First-principles data

revTPSS predicts that TiCr5In2 (P-4m2) has an electronic DOS in a window of about ±0.2 eV centered on the Fermi energy of 0.805 states/eV per atom.
HSE06+BSE gives LiCaCl3 (Cmc21, orthorhombic) (+2.25% shear deformation between [001] and [010]) a lowest direct exciton binding energy of 1.134 eV, a photon energy of the first optically allowed exciton resonance of 5.996 eV and a BSE refractive index at 589 nm of 1.884.
rVV10 gives Mn2CoGe (P4/mmm, tetragonal) a lowest zone-center optical phonon frequency (negative if imaginary) of 181.8 cm-1.
HSEsol predicts that Fe5Ir (Amm2, orthorhombic) (+0.75% shear deformation between [100] and [001]) (remark: doubtful) has a total magnetic moment per atom of 2.5 Bohr magnetons per atom.
r²SCAN gives WIr2Co (I4/mmm, tetragonal) (FM configuration) an electronic DOS in a window of about ±0.4 eV centered on the Fermi energy of 0.555 states/eV per atom, a near-EF spin polarization of -21.27 % and a maximum site-projected spin moment of 1.827 μB.
PET-OMat-S (machine-learned potential) gives CrCo2PdN (P4/mmm, tetragonal) (+0.8% [001] uniaxial strain) a ΔE vs. the undeformed cell of 0.542 meV/atom and an axial stress under uniaxial loading (tensile positive) of 1.857 GPa.
HSEsol predicts that RbKNaBi (P63mc, hexagonal) has an E_onset (α = 10 μm⁻¹) of 1.753 eV, a R at 589 nm of 38.33 %, a refractive index at a wavelength of 589 nm of 3.293, an extinction coefficient k at 589 nm of 1.711, a refractive index at a wavelength of 193 nm of 0.789 and an extinction coefficient k at 193 nm of 0.802.
GGA-PBEsol gives KVN2 (Fd-3m, cubic) a volume per atom of 17 Å³ per atom.
GGA-PBEsol predicts that Ti3Pb5 (Pmmm) has a ρ of 10.60 g/cm3, a nearest-neighbor distance averaged over all atoms of 2.972 Å, a cell length a of 4.165 Å, a cell length b of 4.235 Å, a lattice parameter c of 10.47 Å and an average nearest-neighbor distance at the 12-coordinate Pb site of 3.260 Å.
rev-vdW-DF2 gives Sb2Se2S (R3m, rhombohedral) (remark: without LO-TO splitting) a highest optical phonon frequency at Γ of 245 cm-1.
GGA-PBEsol gives Ni3AlZn2Ga (C2/m, monoclinic) (-1.6% (010) biaxial strain) an electronic DOS in a window of about ±0.2 eV centered on the Fermi energy of 0.490 states/eV per atom, a ΔE vs. the undeformed cell of 6.256 meV/atom and a half-trace of the in-plane stress tensor (compression negative) of -4.789 GPa.
GGA-PBEsol predicts that V (Im-3m) (+2% biaxial strain in the (111) plane) has an electronic DOS in a window of about ±0.2 eV centered on the Fermi energy of 1.677 states/eV per atom, an average vF of 4.136 10⁵ m/s, a ΔE vs. the undeformed cell of -0.458 meV/atom and a half-trace of the in-plane stress tensor (compression negative) of 0.274 GPa.